RhRuHf2 (P4/mmm), superlattice period 4 + 4
functional: PET-OMat-S (machine-learned potential)
atomic volume: 17.2 Å^3/atom

Ni2CoFe (P4/mmm)
functional: TPSS
DOS near EF (about ±0.4 eV): 0.704 states/eV per atom
near-EF spin polarization: -45.09 %
maximum local spin moment: 2.737 μB